We ran PET-MAD-S 1.6 (machine-learned potential) on ordered Ga₀.₄Sc₀.₆N (C2/m) and found that its enthalpy of formation is -1.38 eV/atom.
We ran PET-OMAD-S (machine-learned potential) on Ag2Al2STe3 (C2) and found that its enthalpy of formation is -0.38 eV/atom.